GW (G0W0@r2SCAN) gives ordered Mg$_{0.2}$Cd$_{0.8}$Te (space group I-4m2, No. 119) a theoretical VBM–CBM gap of 2.13 eV.
r2SCAN gives FePt3Zn2 (space group P4/mmm) a N(E$_F$) with SOC of 0.44 per eV per atom and a SOC-corrected cohesive energy of 4.28 eV/atom.